r2SCAN run on U2KP3O14 (Pbcn, No. 60) finished: volume = 15.7 Å³ per atom
r2SCAN, with independent particles run on NdRh3H6 (Cm) finished: film's extinction coefficient k at 365 nm = 1.31, film's refractive index n at 365 nm = 2.61
Meep, on r2SCAN run on niobium chromium silicide Nb4CrSi3 (I4/mcm, No. 140) finished: wire-grid extinction ratio at 365 nm = 35.4 dB, wire-grid transmittance at 365 nm = 64 %
HSE06 run on HgCu2SiTe2Se2 (C2, No. 5) finished: volume = 25.4 Å³ per atom
r2SCAN run on ErNi5B2 (Immm) finished: density = 9.23 g/cm³, energy above competing phases = 12 meV/atom, states at Fermi level = 0.49 per eV per atom
r2SCAN run on holmium tungsten boride HoWB4 (Pbam, No. 55) finished: lattice thermal conductivity along a at 300 K by the Boltzmann equation in r2SCAN = 37.56 W/(m K), lattice thermal conductivity along b at 300 K by the Boltzmann equation in r2SCAN = 33.25 W/(m K), lattice thermal conductivity along c at 300 K by the Boltzmann equation in r2SCAN = 45.66 W/(m K), free path beyond which half of the heat is carried at 300 K by the Boltzmann equation in r2SCAN = 247.9 nm, mean lattice thermal conductivity with one isotope of each element at 300 K by the Boltzmann equation in r2SCAN = 40.65 W/(m K), share of the heat-carrying phonons' scattering that is by four-phonon collisions at 300 K by the Boltzmann equation in r2SCAN = 2.6 %
G0W0 with spin-orbit coupling run on Y6TeO12 (R-3, No. 148) finished: theoretical band gap = 5.50 eV
r2SCAN+DMFT at 600 K run on magnesium iridium oxide MgIrO4 (P21/c, No. 14) finished: resistivity's change with a tenth of the assumed scattering rate = 57 %
G0W0 from r2SCAN run on Pd4Ag3 intermetallic (R-3m, No. 166) finished: lifetime of electrons at 2 eV by G0W0 = 9.1 fs, inelastic mean free path of electrons at 2 eV by G0W0 = 12.4 nm, inelastic mean free path of electrons at 5 eV by G0W0 = 2.9 nm, lifetime of holes at 2 eV by G0W0 = 2.1 fs, inelastic mean free path of holes at 2 eV by G0W0 = 0.5 nm
r2SCAN+rVV10 run on Sr2Si5N8 (Cc) finished: formation energy = -1.44 eV per atom
HSE06+D3 run on BiAsS3 (P21/c) finished: theoretical band gap = 1.90 eV
r2SCAN+rVV10 run on potassium bismuth antimonide K5Bi2Sb2 (C2/m, No. 12) finished: bulk modulus = 16 GPa
r2SCAN run on CaSeO3 (calcium selenite) (Pnma, No. 62) finished: volume = 14.4 Å³ per atom
r2SCAN run on Zr4RuPd intermetallic (P4/mcc, No. 124) finished: root-mean-square Fermi velocity = 2.29 10⁵ m/s, plasma frequency along a = 2.45 eV, plasma frequency along b = 2.45 eV, plasma frequency along c = 2.39 eV
r2SCAN run on Sr3Ga8 intermetallic (Immm, No. 71), (013) slab finished: work function = 2.99 eV
r2SCAN+U run on mercury manganese oxide Hg2Mn3O8 (C2/m, No. 12) finished: bulk modulus = 145 GPa